DFT results

Task: estimate the r²SCAN+U result for monoclinic AlLi₂MoO₄ in P2/c.
Answer: formation energy -2.52 eV per atom